Crystal & Symmetry & Case & Functional & Remark & Result \\
\hline
copper & - & Co at a substitutional site (CoCu) & r²SCAN & the same calculation in PBEsol missed its lab check & relaxation volume 0.5 Å3; dE_f/dε for biaxial strain in the (111) plane, tension positive -7 meV/%; slope of defect formation energy vs. axial tensile strain, uniaxial stress in the [100] direction -1 meV/% \\
4H-silicon carbide & - & Au substituting for Si (AuSi), most favourable atomic arrangement for each defect charge & HSE & not checked against measurements & defect relaxation volume in charge state +1 at E$_F$ = E$_{VBM}$ 8.0 Å3; relaxation volume ΔV$_{rel}$ of the +1 charge state, Fermi energy at the conduction band edge 8.4 Å3; strain derivative of the defect formation energy, dE_f/dε, for biaxial tension in the (001) plane, q = +1, E$_F$ at the VBM -208 meV/%; strain derivative of the defect formation energy for uniaxial stress along [100] (tensile strain positive), charge state +1, E$_F$ at the VBM, minimum over defect orientations -128 meV/%; maximum strain derivative of the defect formation energy over orientations, uniaxial tension along [100], charge state +1, Fermi level at the VBM -59 meV/% \\
B20 CoSi & P213 & Zr on Co's site & RPBE & not checked against measurements & relaxation volume 17.9 Å3; site-projected magnetic moment at the solute, μ$_{solute}$ 0.0 μB; change in total magnetic moment due to the defect 0.0 μB; dE_f/dε for biaxial strain in the (001) plane, tension positive -279 meV/%; slope of defect formation energy vs. axial tensile strain, uniaxial stress in the [100] direction -100 meV/% \\
silicon & #227 & B solute atom at an Si lattice site, coherent TB on (111),, net charge 0, dopant plus its carrier, as at high doping levels & r2SCAN (VASP) & - & V$_{rel}$ (far from the fault) -18.1 Å3 \\
β-silicon nitride & #176 & Hf at an interstitial site (Hf$_{i}$), in the most stable geometry along its diffusion pathway & r²SCAN & not checked against measurements & defect relaxation volume in charge state +2 at E$_F$ = E$_{VBM}$ 5.0 Å3; relaxation volume ΔV$_{rel}$ of the +2 charge state, Fermi energy at the conduction band edge 9.6 Å3 \\
zircon (ZrSiO$_4$) & - & P at an interstitial site (P$_{i}$), in the most stable geometry along its diffusion pathway & HSE & a rival form or path lies close; not checked against measurements & defect relaxation volume in charge state -1 at E$_F$ = E$_{VBM}$ 16.0 Å3; relaxation volume ΔV$_{rel}$ of the -1 charge state, Fermi energy at the conduction band edge 11.6 Å3 \\
monoclinic ZrO2 & P21/c & Rh on Zr's site, in its lowest form at each charge & DD-r2SCAN & not checked against measurements & defect relaxation volume in charge state -3 at E$_F$ = E$_{VBM}$ 7.9 Å3; relaxation volume ΔV$_{rel}$ of the -3 charge state, Fermi energy at the conduction band edge 7.0 Å3; strain derivative of the defect formation energy, dE_f/dε, for biaxial tension in the (001) plane, q = -3, E$_F$ at the VBM -268 meV/%; strain derivative of the defect formation energy under uniaxial tension along [100], charge state -3, Fermi level at the VBM -142 meV/% \\
c-boron nitride & - & C substituting for N (CN), most favourable atomic arrangement for each defect charge & DD-r2SCAN & not checked against measurements & defect relaxation volume in charge state +1 at E$_F$ = E$_{VBM}$ 3.4 Å3; relaxation volume ΔV$_{rel}$ of the +1 charge state, Fermi energy at the conduction band edge 4.0 Å3; strain derivative of the defect formation energy, dE_f/dε, for biaxial tension in the (001) plane, q = +1, E$_F$ at the VBM -136 meV/%; strain derivative of the defect formation energy under uniaxial tension along [110], charge state +1, Fermi level at the VBM -69 meV/% \\